First-principles data

- Ti<sub>2</sub>RhPtCu<sub>2</sub>Al<sub>2</sub> [P-4m2, No. 115], substitutional Ga impurity at the Pt site (Ga<sub>Pt</sub>), substitution level 1/4: r2SCAN substitutional energy 1.85 eV
- Li<sub>2</sub>IrBr<sub>2</sub>Cl<sub>4</sub> [P-1, No. 2]: r2SCAN+D3(BJ) volume 21.4 Å³/atom